Within r2SCAN, the P6₃mc phase of GaN with 2.08% of its nitrogen atoms replaced by silicon (9.2×10²⁰ cm⁻³) (without spin-orbit coupling, periodic arrangement of neutral dopant atoms, undoped bulk r2SCAN cell dimensions) (remark: not checked against measurements; the valence band edge is ill-defined) is found to have a calculated mean energy of the minority-spin impurity band in the gap (above the valence band edge) of 0.88 eV, a calculated bottom of the minority-spin impurity band in the gap (above the valence band edge) of 0.66 eV, a calculated top of the minority-spin impurity band in the gap (above the valence band edge) of 1.04 eV, a filling of the minority-spin impurity band in the gap of 67 %, a share on Si of the minority-spin impurity band in the gap of 22 % and a share on Si's neighbors of the minority-spin impurity band in the gap of 27 %.
Within HSE06 (relaxed in HSE06), V_O in a-Ga-Zn-O (Ga:Zn = 2:1) (remark: a learned potential made the glass; not checked against measurements; the RPA puts such levels lower in energy) is found to have a standard deviation over sites of the transition level (+2/0) of 0.30 eV, a standard deviation over sites of the transition level (+2/0, after any downhill hop at each charge) of 0.35 eV and a standard deviation over sites of the transition level (+2/0, with both charges kept at one site) of 0.29 eV.
Within transition-state theory on PBE0-D3(BJ) with Lindemann falloff, the gas-phase reaction SiCl3N(CH3)2 → CH3NCH2 + SiHCl3 (remark: the same calculation in ωB97M-V missed its lab check on main-group rates) is found to have a log10 of the rate constant in s⁻¹ (300 °C, in 100 Pa of N2) of -15.3.
w-GaN:In with In at 8.33% of cation sites ((0001) film, -3% epitaxial strain, one Ga₄₄In₄N₄₈ SQS supercell, single-domain state) was studied in r2SCAN (remark: not checked against measurements), where its elastic constant C11 equals 393 GPa, its elastic constant C12 equals 174 GPa, its elastic constant C13 equals 110 GPa, its elastic constant C33 equals 443 GPa and its elastic constant C44 equals 86 GPa.
Sc3TlB [Pm-3m] (r2SCAN structure) was studied in r²SCAN with spin–orbit coupling, where its product ρλ of resistivity and mean free path (constant mean free path) equals 19.9 ×10⁻¹⁶ Ω m².
The initial uptake of bis(acetylacetonato)dicarbonylruthenium after the inhibitor aniline (100 Pa; a full layer wherever it stays) on uncovered Ru(0001) compared with a SiOCH surrogate, methylated amorphous SiO₂ carrying 2.8 Si-bound CH₃ and 1.4 OH per nm² (p_precursor = 10 Pa) was studied in transition-state theory on r²SCAN+rVV10 (no better than guessing on published processes) (remark: this method missed its lab check on sticking probabilities; first steps on ideal surfaces, not a film's selectivity; one patch of a glass that a learned potential made; the slab may have a lower form; this approach missed its lab check on selectivity; uptake on Ru(0001) may be too high; uptake on SiOCH is rough), where its log10 of the uptake rate on Ru(0001) over that on SiOCH (250 °C) equals 10.6 and its log10 of the uptake rate on Ru(0001) over that on SiOCH (350 °C) equals 10.0.
An O atom (bonded to 3 In; 3.26 Å from the defect) at interstitial H (charge -1; as H on metal; nearest metals In at 1.9 Å, In at 1.9 Å, In at 2.1 Å, In at 3.0 Å and In at 3.2 Å) in non-crystalline In-Zn oxide of metal composition In:Zn = 5:1 was studied in LAK on r²SCAN geometries (remark: such values missed their lab check; a learned potential made the glass; usually not the lowest form at this charge), where its quadrupole coupling C_Q of ¹⁷O equals 4.75 MHz.
the isolated neutral Ne–Cd diatomic system (state: lowest found, energy reference: free atoms) was studied in scalar-relativistic ωB97M-V (remark: not checked against measurements), where its interaction energy (0.2 Å apart) equals 8863.9 eV, its interaction energy (0.25 Å apart) equals 5452.7 eV, its interaction energy (0.3 Å apart) equals 3574.1 eV, its interaction energy (0.35 Å apart) equals 2479.9 eV, its interaction energy (0.4 Å apart) equals 1787.9 eV and its interaction energy (0.45 Å apart) equals 1302.3 eV.
SiI4 adsorbed on TiN(111), with a full layer of NH in the places of the next N (coverage 1.08 per nm², intact) was studied in r²SCAN+rVV10 (remark: an idealized termination), where its deformation energy of the surface equals 0.02 eV, its deformation energy of the adsorbate equals 0.14 eV, its interaction energy of the deformed adsorbate and surface equals -0.94 eV, its nonlocal dispersion term of the adsorption energy equals -0.48 eV, its zero-point energy change on adsorption equals -0.01 eV and its highest harmonic wavenumber of the adsorbate equals 377 cm-1.
Within LAK on r²SCAN geometries, an O atom (bonded to 3 Ga at 1.84 to 2.03 Å) (the lower in coupling of 2 such) in Ga₂O₃ in the amorphous state (quenched, defect-free, sample ID 1) (remark: such values missed their lab check; a learned potential made the glass) is found to have a quadrupole coupling C_Q of ¹⁷O of 3.87 MHz.
Within PBEsol ΔSCF on r²SCAN+rVV10 geometries, a surface Co atom (bonded to 9 Co, and to N of the adsorbate; 0.2 Å above the adsorbate-free surface's top heavy atom; one of 2 alike) beside intact adsorbed SiMe2(NMe2)2 on bare Co(0001) surface (adsorption density 1.19 nm⁻²) (remark: its lab check passed, but had no case like this; its calibration, in a metal, may not carry over; about the mean of a spin-split line) is found to have a core-level Co 2p3/2 binding energy (from the Fermi level, calibrated to one measured line) of 778.19 eV.
Within scalar-relativistic r²SCAN, an isolated pair of neutral Ga and Cd atoms (lowest electronic state found, relative to the separate atoms) (remark: not checked against measurements) is found to have an interaction energy (1.3 Å apart) of 43.05 eV, an interaction energy (1.4 Å apart) of 27.93 eV, an interaction energy (1.5 Å apart) of 18.25 eV, an interaction energy (1.6 Å apart) of 11.87 eV, an interaction energy (1.8 Å apart) of 4.913 eV and an interaction energy (2 Å apart) of 1.808 eV.
the gas-phase transition state leading from WCl₅ + SiF(OSiH₃)₃ to WCl₄F + SiCl(OSiH₃)₃ (doublet path; second reactant: a molecular model of a fluoride; surface modeled: silica) was studied in ωB97X-D3(BJ), where its W-Cl distance (breaking bond) equals 2.42 Å, its W-Cl Mayer bond order (breaking bond) equals 0.68, its Si-F distance (breaking bond) equals 1.85 Å, its Si-F Mayer bond order (breaking bond) equals 0.55, its W-F distance (forming bond) equals 2.07 Å and its W-F Mayer bond order (forming bond) equals 0.40.
Within optB88-vdW//r²SCAN+rVV10, the reaction OH* + pyrrole → NC4H4* + H2O on amorphous SiO2 with 4.1 OH per nm² (1.45 nm² cell) (remark: r2SCAN+rVV10 missed its lab check on barriers; an approximate top, which may be no true saddle; one patch of a glass that a learned potential made; the slab has a lower form) is found to have a transition-state energy (relative to the separated reactants) of 0.69 eV.
Within LC-ωPBE + transition-state theory with a kT/h prefactor, an As dangling bond (backed by two Ga and one As) near the interface of Al2O3 on As-terminated GaAs(001) (1.6 Å into the GaAs from interface 2, the lower As-terminated (001) face of GaAs against Al2O3, total charge 0, reaction: As• + H2 → As-H + H) (remark: one path at one site in one model; the bonds that change differ from those named; the released atom ends up bonded, not free; not checked against measurements) is found to have a log10 of the zero-point-corrected reverse rate per second (at 125 °C) of 4.2 and a log10 of the zero-point-corrected reverse rate per second (at 400 °C) of 8.0.
An interstitial Cl atom in cubic boron nitride was studied in r²SCAN with HSE06 band edges (remark: a lower state may be missing; the host's gap may be too narrow), where its transition level above valence band (+1/0) equals 3.49 eV and its transition level below conduction band (+1/0) equals 2.30 eV.
Within RPBE//r²SCAN+rVV10, the reaction butanal → C4H7O* + H* (by C-H scission) on clean C54-TiSi₂(001) (supercell area of 1.57 nm²) (remark: r2SCAN+rVV10 missed its lab check on barriers; other bonds change too; the adsorbed molecule has a nearly broken bond; the slab has a lower form) is found to have an activation barrier (from the adsorbed state) of 0.85 eV.
A Zn atom (neighbours O at 1.95, 1.95 and 1.98 Å; H at 1.68 Å; nearest metal Ga at 3.15 Å; 1.68 Å from the defect) at interstitial H (charge 0; as H on metal; nearest metals Zn at 1.7 Å, Zn at 1.8 Å, Zn at 3.0 Å, In at 3.6 Å and In at 3.7 Å) in amorphous indium gallium zinc oxide with an atomic ratio of In:Ga:Zn = 3:1:2 was studied in HSE06 on r²SCAN geometries (remark: a learned potential made the glass; the structure isn't a minimum in HSE06; this form is never the stable one in HSE06), where its net s spin on the atom (in its PAW sphere) equals 0.005 electrons, its net p spin on the atom (in its PAW sphere) equals 0.023 electrons and its net d spin on the atom (in its PAW sphere) equals 0.034 electrons.
Within harmonic transition-state theory on rev-vdW-DF2, the elementary step C₂H₅* + * → CH₃* + CH₂* on Rh(211) (remark: this method missed its lab check on barriers) is found to have a log10 of the forward rate constant in s⁻¹ (200 °C) of 3.3, a log10 of the forward rate constant in s⁻¹ (300 °C) of 5.0, a log10 of the forward rate constant in s⁻¹ (400 °C) of 6.2 and a log10 of the backward rate constant in s⁻¹ (300 °C, per site at unit coverages) of 3.6.
electron-impact ion-pair formation from gas-phase ZrClBr₂ giving ZrBr₂⁺ and Cl⁻ was studied in r²SCAN-D4//ωB97X-D3(BJ) (remark: not checked against measurements), where its thermochemical threshold energy at 0 K equals 8.79 eV.
thermal ALD, film: CoAl, starting surface: CoAl(110), mixed Al/Co termination, pulse sequence: Co₂(CO)₈, Al(CH₃)₂Cl, H₂ (doses: 10 Pa for 2 s then 100 Pa for 10 s then 100 Pa for 10 s, with 5 s purges) was studied in a mean-field microkinetic model on optB88-vdW//rev-vdW-DF2 (worse than guessing on published processes) (remark: this model missed its lab check; growth from the precursor alone may be false; the model has no sink for the precursor's carbon, so any that stays limits growth; unlimited, CVD-like growth from an endless supply of gas, off the film's composition, with solid C favoured), where its net Al growth per cycle (100 °C) equals 0.76 atoms/nm², its net Co growth per cycle (100 °C) equals 17 atoms/nm², its net Al growth per cycle (200 °C) equals 5.5 atoms/nm², its net Co growth per cycle (200 °C) equals 13000 atoms/nm², its net Al growth per cycle (300 °C) equals 7.5 atoms/nm² and its net Co growth per cycle (300 °C) equals 170000 atoms/nm².
the aqueous half-reaction [CeF3(H2O)5]⁺ + e⁻ ⇌ [CeF3(H2O)3] + 2 H2O was studied in ωB97M-V/SMD//B3LYP-D4 with 12 explicit outer waters (remark: the method's mean absolute error on like measurements is 0.19 V), where its standard reduction potential vs SHE equals 1.02 V.
CH₃CH₂C* dissociation to CH₃CHC* and H* on Mo/Si-terminated t-MoSi₂(110) was studied in optB88-vdW//rev-vdW-DF2 (remark: the same calculation in rev-vdW-DF2 missed its lab check), where its activation barrier from the adsorbed reactant equals 0.63 eV.
the reaction Ir(CH2CCH2)(CO)3* → Ir(CO)3* + CH2CCH2* on Si-terminated IrSi(011) (axes b < a < c) was studied in RPBE//rev-vdW-DF2, where its activation barrier from the adsorbed reactant equals 0.54 eV.